{"compound": "TmSc3O6", "space_group": "#24", "method": "r2SCAN", "formation energy [eV/atom]": -3.88}
{"compound": "Ga2SiO5", "space_group": "Pnma", "method": "r2SCAN", "formation energy [eV/atom]": -2.42}